Simulation summary

| compound | system | method | remark | result |
|---|---|---|---|---|
| O vacancy near the monoclinic-HfO2(001)/amorphous-SiO2 interface | 0.5 Å into the monoclinic HfO2 from interface 2, at a site bonded to 2 Hf + 1 Si, Fermi level at the VBM of monoclinic HfO2, against O2 molecules | DFT-r2SCAN | one site in one model; includes a wider rearrangement of the stack; not checked against measurements | formation energy (charge +2) 1.15 eV; formation energy (charge +1) 3.65 eV |
| amorphous form of InGaZnO4 | Ga atom (bonded to 5 O at 1.86 to 2.00 Å), quenched structure 5, no defects | LAK on r2SCAN geometries | such values missed their lab check; a learned potential made the glass | quadrupole coupling C_Q of ⁷¹Ga 24.8 MHz |